DFT results

[rVV10] rhombohedral GeSb2Te4 (R3m), Se_Ge, 1/4 substitution: calculated energy of the lowest unoccupied state relative to the highest occupied state = 0.096 eV
[DFT-HSE06] Cd3Ga2HfO8 (P1), Ag substituting for Cd (site 3 of 3), 1 in 6: calculated energy of the lowest unoccupied state relative to the highest occupied state = 1.382 eV, total magnetic moment per cell = 1 Bohr magnetons, maximum local spin moment = 0.425 Bohr magnetons
[DFT-HSE06] orthorhombic SnCdAg2S2Se2 (Fmm2), Zn_Ag, 12.5% Zn-doped: calculated energy of the lowest unoccupied state relative to the highest occupied state = 0.000 eV
[DFT-PBEsol] Ge4Si3 (Imm2), As substituting for Si (site 2 of 6), 8.33% As: calculated energy of the lowest unoccupied state relative to the highest occupied state = 0.000 eV
[DFT-HSE06] GeSi2 (P21/m), neutral Si vacancy (site 3 of 4), 48-atom cell: calculated energy of the lowest unoccupied state relative to the highest occupied state = 0.000 eV
[HSE06+D3(BJ)] ZrTiSnS6 (P3m1), neutral H interstitial, 36-atom cell: calculated energy of the lowest unoccupied state relative to the highest occupied state = 0.000 eV
[DFT-PBEsol] tetragonal PbSe2 (I4/mcm), Be_Pb, 1/8 substitution: calculated energy of the lowest unoccupied state relative to the highest occupied state = 0.000 eV
[vdW-DF3-opt1] monoclinic Ge6S3Se2Te (Cm), Cl_Se (site 2 of 2), 1/6 substitution: calculated energy of the lowest unoccupied state relative to the highest occupied state = 0.000 eV